r2SCAN gives CaLa₂Sb₂ [P4/mbm, no. 127] a magnetization M of 0.00 μ_B/atom.

r2SCAN+U predicts that LiFeO2 [Pbcn] has an average volume per atom of 8.6 A^3/atom.

r2SCAN+U+rVV10 gives Na2CuV2F14 [P21/c] a formation energy per atom of -2.69 eV per atom.

r2SCANh gives Lu₂AgTaO₆ [R3, no. 146] an average volume per atom of 13.1 A^3/atom.

r2SCAN+U gives CePO4 [I41/a] (remark: the magnetic order is undecided) a magnetization M of 0.17 μ_B/atom.

r2SCAN+rVV10 predicts that CsRhMo₂Te₆ [P-1, no. 2] has an average volume per atom of 33.4 A^3/atom.

r2SCAN predicts that NaLi₄Ba [P6₃mc, no. 186] has a magnetization M of 0.00 μ_B/atom.

r2SCAN gives RbLi₂F₃ [Pbcn, no. 60] a computed minimum direct energy gap of 7.96 eV.

r2SCAN0 gives MgHfF₆ [P4/mmm, no. 123] an average volume per atom of 15.8 A^3/atom.

r2SCAN+rVV10 predicts that Sb2S3 [C2] has a formation energy per atom of -0.28 eV per atom. When Sb2S3 (stibnite, Pnma) is measured, the formation enthalpy is -151.4 kJ/mol (298.15 K).

r2SCAN gives NaPt₆Zn₄In [I4/mmm, no. 139] a shear modulus G of 61.6 GPa and an E of 164 GPa.

HSE06 predicts that Li₂ZrSiO₅ [P4/nmm, no. 129] has a computed minimum direct energy gap of 6.77 eV.

r2SCAN predicts that Tl2CrNbCl6 [C2/m] has a formation energy per atom of -1.27 eV per atom.

HSE06 predicts that NaAgAs2S4 [P1] has a computed band gap of 1.50 eV.

r2SCAN gives KNdRu₄P₄ [C2/m, no. 12] a mass density of 6.59 g/cm^3, a decomposition energy (negative if stable) of 26 meV per atom and a Fermi-level density of states of 0.38 per eV per atom.

DFT (HSE06) gives AgNiF₃ [R-3c, no. 167] (start: HSE06) a bandgap of the HSE06 calculation used as input to G0W0 of 3.99 eV.